Relaxed structures from a DFT study of these cases:
- MoCl5 adsorbed on a full inhibitor layer of (dimethylamino)trimethylsilane (bound by SiMe3(NMe2) → SiC3H9* + C2H6N*; 1.1 per nm²) on Mo(110), with half a layer of O in threefold hollows (2×1)
- the reaction MoCl5 → MoCl4* + Cl* at a full inhibitor layer of (dimethylamino)trimethylsilane (bound by SiMe3(NMe2) → SiC3H9* + C2H6N*; 1.1 per nm²) on Mo(110), with half a layer of O in threefold hollows (2×1)
- MoCl5 adsorbed on a full inhibitor layer of (dimethylamino)trimethylsilane (bound by SiMe3(NMe2) → SiC3H9* + C2H6N*; 1.1 per nm²), less one molecule per cell, on Mo(110), with half a layer of O in threefold hollows (2×1)
- the reaction MoCl5 → MoCl4* + Cl* at a full inhibitor layer of (dimethylamino)trimethylsilane (bound by SiMe3(NMe2) → SiC3H9* + C2H6N*; 1.1 per nm²), less one molecule per cell, on Mo(110), with half a layer of O in threefold hollows (2×1)

They can include metastable forms and reference structures, such as a clean host or a free molecule. Learned potentials proposed many of the starting structures, and made any amorphous part.

A slab (C5Cl5H15Mo105NO13Si, net moment 2.5 μB), relaxed in r2SCAN+rVV10 with the first 52 atoms held:
145
Lattice="13.7045 0 0 -5.4097 13.2607 0 0 0 25" pbc="T T F"
Mo 2.164 0.51 6
Mo 9.016 0.51 6
Mo -0.361 1.53 6
Mo 6.492 1.53 6
Mo 3.967 2.55 6
Mo 10.819 2.55 6
Mo 1.443 3.57 6
Mo 8.295 3.57 6
Mo -1.082 4.59 6
Mo 5.77 4.59 6
Mo 3.246 5.61 6
Mo 10.098 5.61 6
Mo 0.721 6.63 6
Mo 7.573 6.63 6
Mo -1.803 7.65 6
Mo 5.049 7.65 6
Mo 2.525 8.671 6
Mo 9.377 8.671 6
Mo 0 9.691 6
Mo 6.852 9.691 6
Mo -2.525 10.711 6
Mo 4.328 10.711 6
Mo 1.803 11.731 6
Mo 8.655 11.731 6
Mo -0.721 12.751 6
Mo 6.131 12.751 6
Mo 0 0 8.223
Mo 6.852 0 8.223
Mo 4.328 1.02 8.223
Mo 11.18 1.02 8.223
Mo 1.803 2.04 8.223
Mo 8.655 2.04 8.223
Mo -0.721 3.06 8.223
Mo 6.131 3.06 8.223
Mo 3.606 4.08 8.223
Mo 10.459 4.08 8.223
Mo 1.082 5.1 8.223
Mo 7.934 5.1 8.223
Mo -1.443 6.12 8.223
Mo 5.41 6.12 8.223
Mo 2.885 7.14 8.223
Mo 9.737 7.14 8.223
Mo 0.361 8.161 8.223
Mo 7.213 8.161 8.223
Mo -2.164 9.181 8.223
Mo 4.688 9.181 8.223
Mo 2.164 10.201 8.223
Mo 9.016 10.201 8.223
Mo -0.361 11.221 8.223
Mo 6.492 11.221 8.223
Mo -2.885 12.241 8.223
Mo 3.967 12.241 8.223
Mo 2.176 0.518 10.402
Mo -0.348 1.554 10.411
Mo 10.837 2.559 10.422
Mo 8.315 3.557 10.437
Mo 0.75 6.638 10.429
Mo -1.777 7.657 10.422
Mo 4.362 10.709 10.405
Mo 1.827 11.729 10.425
Mo -0.702 12.742 10.413
Mo 9.034 0.496 10.471
Mo 6.51 1.53 10.498
Mo 3.988 2.539 10.48
Mo 1.472 3.578 10.493
Mo -1.072 4.6 10.478
Mo 5.786 4.592 10.473
Mo 3.284 5.605 10.454
Mo 10.105 5.611 10.472
Mo 7.563 6.621 10.51
Mo 5.088 7.651 10.488
Mo 2.536 8.665 10.486
Mo 9.362 8.676 10.456
Mo 0.021 9.686 10.478
Mo 6.889 9.687 10.459
Mo -2.531 10.711 10.469
Mo 8.664 11.747 10.451
Mo 6.138 12.755 10.47
Mo 0.147 0.039 12.576
Mo 4.257 0.999 12.648
Mo 11.28 1.066 12.631
Mo -1.273 6.165 12.627
Mo 9.866 7.168 12.594
Mo 4.815 9.213 12.601
Mo 2.327 10.23 12.6
Mo -0.243 11.245 12.605
Mo -2.787 12.248 12.605
Mo 1.756 2.05 12.668
Mo 8.832 2.069 12.653
Mo 6.215 3.04 12.674
Mo -0.747 3.075 12.681
Mo 3.729 4.093 12.699
Mo 10.471 4.1 12.663
Mo 7.922 5.103 12.699
Mo 1.21 5.156 12.656
Mo 2.859 7.191 12.676
Mo 0.333 8.169 12.708
Mo -2.196 9.192 12.66
Mo 6.46 11.267 12.669
Mo 3.913 12.235 12.672
Mo 1.395 13.247 12.678
Mo 5.402 6.107 12.777
Mo 8.948 10.178 12.779
Mo 7.333 8.197 12.851
O 8.447 0.388 13.805
O 5.853 1.353 13.802
O 3.36 2.384 13.816
O 0.906 3.535 13.806
O -1.602 4.556 13.799
O 9.597 5.548 13.763
O 4.476 7.65 13.815
O -0.565 9.639 13.781
O -3.045 10.656 13.805
O 8.099 11.796 13.793
O 5.568 12.719 13.792
O 7.017 6.447 14.064
O 1.897 8.656 14.06
N 8.223 9.161 14.549
Cl 7.735 3.247 14.722
H 9.951 7.919 14.837
Cl 4.532 4.869 14.926
H 6.448 10.286 14.97
C 9.269 8.581 15.396
C 7.32 9.863 15.481
H 3.542 10.729 15.694
Si 2.002 8.788 15.786
H 4.444 9.191 15.795
H -3.819 9.374 15.831
Mo 6.872 5.356 15.984
H 7.849 10.684 15.972
H 0.497 10.756 16.036
H 1.112 6.504 16.081
H 2.888 6.507 16.135
C 3.562 9.729 16.141
H 8.828 7.98 16.191
H 6.948 9.156 16.223
H -0.397 9.256 16.299
C 1.993 7.054 16.428
C 0.562 9.75 16.454
Cl 8.983 5.571 16.852
Cl 5.893 7.149 17.066
H 3.664 9.861 17.222
H 1.962 7.064 17.521
H 0.722 9.851 17.532
Cl 6.159 3.845 17.566

A slab (C5H15Mo104NO13Si), relaxed in r2SCAN+rVV10 with the first 52 atoms held:
139
Lattice="13.7045 0 0 -5.4097 13.2607 0 0 0 25" pbc="T T F"
Mo 2.164 0.51 6
Mo 9.016 0.51 6
Mo -0.361 1.53 6
Mo 6.492 1.53 6
Mo 3.967 2.55 6
Mo 10.819 2.55 6
Mo 1.443 3.57 6
Mo 8.295 3.57 6
Mo -1.082 4.59 6
Mo 5.77 4.59 6
Mo 3.246 5.61 6
Mo 10.098 5.61 6
Mo 0.721 6.63 6
Mo 7.573 6.63 6
Mo -1.803 7.65 6
Mo 5.049 7.65 6
Mo 2.525 8.671 6
Mo 9.377 8.671 6
Mo 0 9.691 6
Mo 6.852 9.691 6
Mo -2.525 10.711 6
Mo 4.328 10.711 6
Mo 1.803 11.731 6
Mo 8.655 11.731 6
Mo -0.721 12.751 6
Mo 6.131 12.751 6
Mo 0 0 8.223
Mo 6.852 0 8.223
Mo 4.328 1.02 8.223
Mo 11.18 1.02 8.223
Mo 1.803 2.04 8.223
Mo 8.655 2.04 8.223
Mo -0.721 3.06 8.223
Mo 6.131 3.06 8.223
Mo 3.606 4.08 8.223
Mo 10.459 4.08 8.223
Mo 1.082 5.1 8.223
Mo 7.934 5.1 8.223
Mo -1.443 6.12 8.223
Mo 5.41 6.12 8.223
Mo 2.885 7.14 8.223
Mo 9.737 7.14 8.223
Mo 0.361 8.161 8.223
Mo 7.213 8.161 8.223
Mo -2.164 9.181 8.223
Mo 4.688 9.181 8.223
Mo 2.164 10.201 8.223
Mo 9.016 10.201 8.223
Mo -0.361 11.221 8.223
Mo 6.492 11.221 8.223
Mo -2.885 12.241 8.223
Mo 3.967 12.241 8.223
Mo 2.187 0.515 10.429
Mo -0.339 1.545 10.427
Mo 10.842 2.555 10.428
Mo 8.323 3.566 10.427
Mo 5.794 4.591 10.424
Mo 3.273 5.606 10.424
Mo 0.748 6.635 10.43
Mo -1.776 7.657 10.42
Mo 4.352 10.712 10.418
Mo 1.823 11.728 10.44
Mo -0.703 12.754 10.434
Mo 9.027 0.507 10.481
Mo 6.501 1.527 10.483
Mo 3.978 2.546 10.481
Mo 1.454 3.571 10.485
Mo -1.069 4.594 10.481
Mo 10.112 5.609 10.476
Mo 7.582 6.619 10.493
Mo 5.081 7.649 10.485
Mo 2.532 8.666 10.492
Mo 9.374 8.68 10.463
Mo 0.017 9.685 10.483
Mo 6.887 9.694 10.453
Mo -2.527 10.713 10.485
Mo 8.668 11.748 10.469
Mo 6.138 12.754 10.477
Mo 0.144 0.02 12.608
Mo 11.302 1.05 12.633
Mo 8.79 2.06 12.626
Mo 6.256 3.088 12.622
Mo 3.745 4.105 12.627
Mo 1.227 5.129 12.642
Mo -1.29 6.15 12.63
Mo 9.892 7.148 12.601
Mo 4.805 9.207 12.616
Mo 2.329 10.224 12.624
Mo -0.236 11.259 12.626
Mo -2.763 12.247 12.638
Mo 6.801 0.009 12.704
Mo 4.288 1.028 12.693
Mo 1.767 2.048 12.695
Mo -0.756 3.067 12.694
Mo 10.427 4.075 12.69
Mo 7.889 5.107 12.686
Mo 5.385 6.13 12.693
Mo 2.869 7.149 12.669
Mo 0.328 8.153 12.703
Mo -2.184 9.195 12.673
Mo 6.458 11.26 12.665
Mo 3.908 12.234 12.691
Mo 7.317 8.201 12.776
Mo 8.96 10.178 12.795
O 8.463 0.453 13.812
O 5.947 1.489 13.81
O 3.422 2.498 13.81
O 0.899 3.518 13.818
O -1.623 4.549 13.81
O 9.547 5.517 13.799
O 4.498 7.59 13.825
O -0.541 9.644 13.795
O -3.037 10.642 13.835
O 8.071 11.754 13.83
O 5.557 12.701 13.804
O 6.998 6.488 13.881
O 1.901 8.554 14.066
N 8.231 9.026 14.527
H 10.099 7.996 14.715
H 6.474 10.139 15.014
C 9.215 8.285 15.314
C 7.27 9.57 15.5
H 8.779 7.373 15.732
H 1.763 5.938 15.819
H 3.474 6.401 15.806
Si 1.989 8.409 15.771
H 4.242 9.395 15.924
H 3.011 10.667 15.965
H -0.43 8.043 16.093
H 6.805 8.748 16.056
H 9.617 8.914 16.116
C 2.49 6.667 16.192
H 7.779 10.241 16.199
C 3.255 9.658 16.312
H -0.046 9.743 16.363
C 0.315 8.726 16.512
H 2.516 6.561 17.282
H 3.318 9.691 17.404
H 0.376 8.535 17.588

A slab (C5Cl5H15Mo105NO13Si, net moment 2.1 μB), relaxed in r2SCAN+rVV10 with the first 52 atoms held:
145
Lattice="13.7045 0 0 -5.4097 13.2607 0 0 0 25" pbc="T T F"
Mo 2.164 0.51 6
Mo 9.016 0.51 6
Mo -0.361 1.53 6
Mo 6.492 1.53 6
Mo 3.967 2.55 6
Mo 10.819 2.55 6
Mo 1.443 3.57 6
Mo 8.295 3.57 6
Mo -1.082 4.59 6
Mo 5.77 4.59 6
Mo 3.246 5.61 6
Mo 10.098 5.61 6
Mo 0.721 6.63 6
Mo 7.573 6.63 6
Mo -1.803 7.65 6
Mo 5.049 7.65 6
Mo 2.525 8.671 6
Mo 9.377 8.671 6
Mo 0 9.691 6
Mo 6.852 9.691 6
Mo -2.525 10.711 6
Mo 4.328 10.711 6
Mo 1.803 11.731 6
Mo 8.655 11.731 6
Mo -0.721 12.751 6
Mo 6.131 12.751 6
Mo 0 0 8.223
Mo 6.852 0 8.223
Mo 4.328 1.02 8.223
Mo 11.18 1.02 8.223
Mo 1.803 2.04 8.223
Mo 8.655 2.04 8.223
Mo -0.721 3.06 8.223
Mo 6.131 3.06 8.223
Mo 3.606 4.08 8.223
Mo 10.459 4.08 8.223
Mo 1.082 5.1 8.223
Mo 7.934 5.1 8.223
Mo -1.443 6.12 8.223
Mo 5.41 6.12 8.223
Mo 2.885 7.14 8.223
Mo 9.737 7.14 8.223
Mo 0.361 8.161 8.223
Mo 7.213 8.161 8.223
Mo -2.164 9.181 8.223
Mo 4.688 9.181 8.223
Mo 2.164 10.201 8.223
Mo 9.016 10.201 8.223
Mo -0.361 11.221 8.223
Mo 6.492 11.221 8.223
Mo -2.885 12.241 8.223
Mo 3.967 12.241 8.223
Mo 2.198 0.5 10.425
Mo -0.357 1.543 10.428
Mo 10.846 2.55 10.439
Mo 1.457 3.597 10.438
Mo 8.314 3.561 10.429
Mo 5.779 4.583 10.444
Mo 3.289 5.603 10.439
Mo 0.752 6.639 10.412
Mo -1.773 7.661 10.407
Mo 6.882 9.693 10.433
Mo 4.346 10.715 10.412
Mo 1.822 11.726 10.423
Mo 9.042 0.51 10.489
Mo 6.495 1.517 10.487
Mo 3.988 2.564 10.486
Mo -1.074 4.603 10.463
Mo 10.112 5.61 10.463
Mo 7.576 6.614 10.487
Mo 5.07 7.66 10.457
Mo 2.536 8.663 10.485
Mo 9.372 8.674 10.45
Mo 0.022 9.679 10.478
Mo -2.516 10.717 10.506
Mo 8.67 11.747 10.465
Mo -0.708 12.743 10.465
Mo 6.138 12.756 10.49
Mo 0.157 0.007 12.631
Mo 1.77 2.035 12.593
Mo 8.797 2.087 12.628
Mo 1.258 5.136 12.606
Mo -1.293 6.15 12.608
Mo 9.911 7.151 12.587
Mo 4.82 9.172 12.583
Mo 2.297 10.244 12.62
Mo 6.449 11.251 12.647
Mo 6.858 0.046 12.67
Mo 4.324 1.031 12.746
Mo 11.281 1.072 12.724
Mo -0.747 3.066 12.7
Mo 6.269 3.109 12.684
Mo 3.682 4.052 12.691
Mo 10.443 4.087 12.68
Mo 7.935 5.116 12.66
Mo 5.41 6.11 12.705
Mo 2.856 7.16 12.674
Mo 0.332 8.173 12.679
Mo -2.18 9.192 12.654
Mo -0.181 11.275 12.68
Mo -2.845 12.227 12.702
Mo 3.911 12.224 12.684
Mo 7.285 8.197 12.76
Mo 8.936 10.15 12.771
O 8.493 0.465 13.806
O 5.994 1.453 13.833
O 0.891 3.573 13.848
O -1.621 4.586 13.8
O 9.562 5.52 13.79
O 7.055 6.51 13.845
O 4.475 7.596 13.812
O -0.565 9.578 13.814
O -3.113 10.54 13.833
O 8.051 11.709 13.816
O 5.528 12.633 13.816
O 3.19 2.363 14.001
O 1.91 8.586 14.052
N 8.214 9.008 14.498
Cl -1.28 12.563 14.609
Cl 5.119 4.437 14.655
H 10.084 7.977 14.689
Cl 12.615 1.606 14.985
H 6.426 10.075 14.989
Mo 1.435 2.058 15.201
C 9.203 8.277 15.287
C 7.26 9.564 15.475
H 8.769 7.372 15.723
H 0.4 6.472 15.807
H -0.655 7.906 15.801
Si 1.75 8.553 15.771
H 2.347 10.957 15.917
H 0.59 10.733 15.951
H 6.848 8.751 16.083
H 9.611 8.92 16.075
H 7.763 10.29 16.121
H 3.441 6.786 16.184
C 0.28 7.492 16.182
H 4.176 8.389 16.29
C 1.54 10.322 16.296
C 3.278 7.813 16.516
Cl 1.676 0.265 16.614
Cl 1.983 3.839 16.578
H 0.196 7.416 17.271
H 1.56 10.392 17.388
H 3.146 7.794 17.602
